First-principles data

Task: estimate the r2SCAN result for Cs2K intermetallic (space group P42/mnm).
Answer: largest local moment 0.07 μB, magnetic polarization J 0.00 T and Fermi-level spin polarization magnitude 0.00 %

Task: estimate the r2SCAN result for the iron ruthenium iridium germanide FeRuIrGe (space group F-43m).
Answer: largest local moment 3.34 μB, magnetic polarization J 0.99 T, Fermi-level spin polarization magnitude 62 % and lowest energy among non-FM spin configurations, referenced to FM 112 meV per magnetic atom

Task: estimate the r2SCAN result for the nickel ruthenium rhenium oxide Ni2RuRe3O12 (space group Cmmm).
Answer: largest local moment 1.57 μB, magnetic polarization J 0.18 T, Fermi-level spin polarization magnitude 100 % and lowest energy among non-FM spin configurations, referenced to FM 18 meV per magnetic atom

Q: What does r2SCAN give for K2InCr2HfSe8 (space group C2/m) (remark: the magnetic order is undecided)?
A: The largest local moment is 2.91 μB, the magnetic polarization J is 0.16 T, the Fermi-level spin polarization magnitude is 30 % and the lowest energy among non-FM spin configurations, referenced to FM is 1 meV per magnetic atom.

Task: estimate the r2SCAN+rVV10 result for the barium calcium ruthenium oxide BaCa2Ru2O7 (space group Cmc21) (remark: the magnetic order is undecided).
Answer: largest local moment 1.09 μB, magnetic polarization J 0.31 T, Fermi-level spin polarization magnitude 100 % and lowest energy among non-FM spin configurations, referenced to FM 0.0 meV per magnetic atom

Q: What does r2SCAN+U give for Ba3CaLa2Fe6O16 (space group P4mm)?
A: The largest local moment is 3.87 μB, the magnetic polarization J is 0.00 T and the lowest energy among non-FM spin configurations, referenced to FM is -286 meV per magnetic atom.

Task: estimate the r2SCAN+U result for the lead nickel oxide PbNi6O7 (space group P4/nmm).
Answer: largest local moment 1.66 μB, magnetic polarization J 0.00 T and lowest energy among non-FM spin configurations, referenced to FM -104 meV per magnetic atom

Task: estimate the r2SCAN+U result for MnFeVSb2(PO4)6 (space group P1) (remark: the magnetic order is undecided).
Answer: largest local moment 4.09 μB, magnetic polarization J 0.26 T and lowest energy among non-FM spin configurations, referenced to FM 0.0 meV per magnetic atom

Q: What does r2SCAN give for Al3V3O8 (space group R-3m)?
A: The largest local moment is 1.95 μB and the lowest energy among non-FM spin configurations, referenced to FM is -198.7 meV per magnetic atom.

Q: What does r2SCAN0 give for Ba16AgHf3O24 (space group P-1) (remark: the magnetic order is undecided)?
A: The largest local moment is 0.35 μB and the magnetic polarization J is 0.01 T.

Q: What does r2SCAN+rVV10 give for vanadium(IV) sulfide (space group R3) (remark: the magnetic order is undecided)?
A: The largest local moment is 0.91 μB, the magnetic polarization J is 0.01 T, the Fermi-level spin polarization magnitude is 34 % and the lowest energy among non-FM spin configurations, referenced to FM is -1 meV per magnetic atom.

Task: estimate the r2SCAN result for BaNd2CuO5 (space group P4/mbm) (remark: 4f moments left out; the magnetic order is undecided).
Answer: largest local moment 0.61 μB, magnetic polarization J 0.09 T and lowest energy among non-FM spin configurations, referenced to FM 0.0 meV per magnetic atom

Task: estimate the r2SCAN+rVV10 result for RbCoSe2 (space group C2/c).
Answer: largest local moment 2.15 μB, magnetic polarization J 0.00 T and lowest energy among non-FM spin configurations, referenced to FM -90 meV per magnetic atom

Task: estimate the r2SCAN result for V7Mn6Fe2 intermetallic (space group P4/mmm).
Answer: largest local moment 2.83 μB, magnetic polarization J 0.27 T and Fermi-level spin polarization magnitude 1 %

Task: estimate the r2SCAN result for the manganese zinc nitride Mn3Zn2N (space group P4132) (remark: the magnetic order is undecided).
Answer: largest local moment 3.09 μB, magnetic polarization J 0.00 T, Fermi-level spin polarization magnitude 0.00 % and lowest energy among non-FM spin configurations, referenced to FM -106 meV per magnetic atom

Task: estimate the r2SCAN+U result for Sr16Co7PdMo8O48 (space group P-1).
Answer: largest local moment 2.63 μB and magnetic polarization J 0.27 T